Compound, Space group, Functional, Remark, Maximum zone-center phonon frequency (no LO-TO splitting) [cm⁻¹]
TlBiSeTe, R3m, SevenNet-l3i5 (machine-learned potential), without LO-TO splitting, 124
Ta2VCN2, Amm2, MACE-MPA-0 (machine-learned potential), without LO-TO splitting, 591
Ni3Sn2Sb2, C2/m, LDA, without LO-TO splitting, 243
ZnSnCTe, R3m, MACE-MPA-0 (machine-learned potential), without LO-TO splitting, 444
Ta2NbGe6, C222, PET-OMAD-S (machine-learned potential), without LO-TO splitting, 255
Ge2SbAuTe5, P3m1, PBE, without LO-TO splitting, 157
Ta2MoCN2, Amm2, PBEsol, without LO-TO splitting, 765
WCu5, P6322, EAM (force field), without LO-TO splitting, 264
CdAl4, R-3m, PBE, without LO-TO splitting, 304
In2CuIrSn2, R-3m, MACE-MPA-0 (machine-learned potential), without LO-TO splitting, 133
WMoGe2Si2, Cmmm, PBE, without LO-TO splitting, 380
Mn2GaB, Pmn21, SevenNet-l3i5 (machine-learned potential), without LO-TO splitting, 632